Simulation summary

Formula	Theory	Zero-phonon line (ZPL) [eV]
neutral OV center in 3C-SiC with three Sn cap atoms under (+0.8, +0.8, 0)% strain	VASP (PBE, k-mesh)	0.9158